clean Cu(100) single-crystal surface, ordered monolayer of the thiol C2H6S (R-SH → RS* + ½ H2, R = ethyl) by r2SCAN+rVV10 on rev-vdW-DF2 geometries (remark: this kind of calculation missed its lab check; without the metal adatoms that real thiolates bind) → packing density with the lowest energy per molecule among 3.94, 4.51 and 5.26 3.94 molecules/nm²
*CH2C(O)CHC(CH2)O → *CH2C(O)CHC(CH)O + *H over Rh(111) by rev-vdW-DF2 (remark: this method missed its lab check) → barrier height from the adsorbed reactant to the transition state 1.13 eV